Mg2Cd3SSe4 (space group Cm) by r2SCAN -> optical transition energy (median) 5.982 eV
BaSiS3 (space group C2/m) by mTASK -> optical transition energy (median) 9.136 eV
TiSn3S6Se2 (space group R-3m), Te substituting for Se, 1 in 4 by HLE17 -> optical transition energy (median) 3.255 eV
Ca4H7F (space group P-43m) by r2SCAN+rVV10 -> optical transition energy (median) 7.079 eV
Ba4Si3GeN8 (space group P-4) by HSE06 -> optical transition energy (median) 8.577 eV
GaAl2N3 (space group Cc) by PBEsol -> optical transition energy (median) 7.920 eV
Ba2Cu3AgO4 (space group C2/m) by PBEsol -> optical transition energy (median) 4.621 eV, mixing enthalpy with respect to I41/amd BaCu2O2 and I41/amd BaAg2O2 -2.574 meV per atom
ZnCdSn2O6 (space group R32) by PBEsol -> optical transition energy (median) 7.684 eV, harmonic mean of the directional hole effective masses 1.618 m0
BaAu2SiS2Se2 (space group P2_12_12) by HSE06 -> optical transition energy (median) 6.460 eV
SrSnF6 (space group R-3m) by r2SCAN -> optical transition energy (median) 14.01 eV
Si2As2O (space group Cmc21) by TM -> optical transition energy (median) 4.419 eV
Co3RhAs4S4 (space group R3) by DSH (remark: doubtful: the result may have an error that comes from the set-up or the analysis) -> optical transition energy (median) 5.190 eV
Al2TaNbO8 (space group P2) by r2SCANh -> optical transition energy (median) 9.954 eV
Os2SiGe (space group P2_1) by TPSS -> optical transition energy (median) 2.513 eV
Cs3RbLi2Sb2 (space group Pm) by HSE06 -> optical transition energy (median) 3.317 eV
MgO by HSE06+BSE -> optical transition energy (median) 10.40 eV